First-principles data

Ta(CH3O)4(NH3)* → Ta(CH3O)4(NH2)* + H* on the N-terminated ε-TaN(10-11) surface / r2SCAN+rVV10//rev-vdW-DF2 (remark: the same calculation in rev-vdW-DF2 missed its lab check) / activation barrier from the adsorbed reactant: 0.99 eV
cubic OsAl (Pm-3m), free-standing [110] nanowire (d = 0.57 nm), 8-atom Al4Os4 repeat unit / RPBE on rescaled r2SCAN geometries (remark: not checked against measurements; partly reconstructed from the ideal cut) / excess energy over the bulk crystal (0 K): 1.408 eV/atom / excess energy per nominal surface area (0 K): 2.33 J/m²
Mo(110)/w-Al0.67Sc0.33N(0001)/Mo(110) capacitor in short circuit, 8 cation planes thick, ordered alloy with zigzag chains of the rarer cation, bcc Mo strained to fit the film, single domain, with 1/3 F added for each outermost cation at its top interface, at the bottom electrode / PBEsol on r2SCAN+rVV10 geometries (remark: the same calculation in r2SCAN+rVV10 missed its lab check; an interface reacted; includes any change in the interface's bonding) / change in the electron barrier on polarization switching (pointing away from the electrode minus toward it): -0.35 eV
extra manganese atom in CH2-bridged organosilicate glass (SiCOH) with a CH2 bridge fraction of 0.25, mean over the most stable site of each cell / r2SCAN meta-GGA (remark: not checked against measurements; the glass is a bond-switching model) / transition level above valence band (+2/+1): 1.99 eV / transition level above valence band (+1/0): 2.26 eV
rutile GeO2 (P42/mnm), Pt on Ge's site, charge +1, spin 1/2, about D2h symmetry, nucleus: Ge with 6 O at 1.85 to 1.92 Å, 2.94 Å from the atom with the most spin, mean of 2 alike / HSE06 hybrid DFT / net spin on the atom (in its Voronoi cell): -0.001 electrons / net s spin on the atom (in its PAW sphere): -0.001 electrons / net p spin on the atom (in its PAW sphere): -0.001 electrons
Al2O3 on GaN(0001), O atom (bonded to 3 Al at 1.79 to 1.99 Å; 2.6 Å from the defect's centre; 1.6 Å into the amorphous Al2O3 from the interface at the N face (000-1) of GaN) at interstitial H (charge -1; 3.2 Å into the amorphous Al2O3 from the interface at the N face (000-1) of GaN) in a stack / HSE06 ΔSCF (remark: atoms' shifts narrowly missed their lab check; one small model of the interface; the glass has partly ordered; includes a wider rearrangement of the stack) / core-level O 1s binding-energy shift (relative to the same atom without the defect): -0.81 eV
TiN(100) (clean surface), C atom (in C2H6N; bonded to 3 H and N; one of 2 alike) of the adsorbed product of the step ZrCp(NMe2)3 → Zr(C5H5)(NMe2)2* + NMe2*, at a coverage of 0.86/nm² / r2SCAN ΔSCF on r2SCAN+rVV10 geometries (remark: not checked against measurements; the program warned about the relaxation's electronic state; the product may have lower forms) / initial-state part of the C 1s shift (relative to C bonded to 3 H and N in gaseous ZrCp(NMe2)3, after adding the adsorbate-free surface's work function): -0.08 eV
A-type lanthanum oxide, Zr–vacancy complex (Zr_La–V_O), most stable geometry for each charge state / HSE06 hybrid DFT (remark: the supercell may bias an open shell's anisotropy; a charge isn't stable at this strain; not checked against measurements) / transition level above the valence band top at +2% biaxial strain in the (001) plane (+3/+2): 4.041 eV